Computed values

## Ba2H3I (space group No. 164)
r2SCAN results
formation energy: -1.06 eV/atom

## IrBaSi (space group No. 129)
PBE results
magnetization M: 0.00 Bohr magnetons per atom

## RhBa2 (space group No. 225)
r2SCAN+rVV10 results
magnetization M: 0.00 Bohr magnetons per atom

## Al2Ga4La3Sr (space group No. 59)
r2SCAN results
ρ: 5.22 g/cc
energy above the convex hull of competing phases: 22 meV per atom
cohesion energy: 3.85 eV/atom
density of states at the Fermi level: 0.56 per eV per atom

## Th3N2S2F2 (space group I-4m2)
vdW-DF3-opt2 results
magnetization M: 0.00 Bohr magnetons per atom

## Rb3MgP3H4O4 (space group No. 2)
r2SCAN results
ρ: 2.45 g/cc
energy above the convex hull of competing phases: 14 meV per atom
cohesion energy: 3.77 eV/atom

## Ga2MgTe4 (space group No. 166)
vdW-DF3-opt2 results
magnetization M: 0.00 Bohr magnetons per atom

## SnSe grown at 700 °C (anion share 1) with Na at a doping level of 10^19 cm⁻³
VASP (PBEsol with hybrid band edges) results
base-10 logarithm of the hole concentration per cm³: 19.78
decimal logarithm of the compensation charge density in cm⁻³: 15.97
supersaturation in energy terms: -0.457 eV